Calculated properties

| formula | space group | case | method | remark | local moment on the Mo atom (charge +2, in its PAW sphere) [μB] | local moment on the Mo atom (charge +1, in its PAW sphere) [μB] | local moment on the Mo atom (charge -1, in its PAW sphere) [μB] |
|---|---|---|---|---|---|---|---|
| MgZnSe2 | P-4m2 | Mo at an interstitial site, atomically ordered alloy | r²SCAN+rVV10 | the spin is unsure; a lower state may be missing | 1.65 | 0.88 | 2.40 |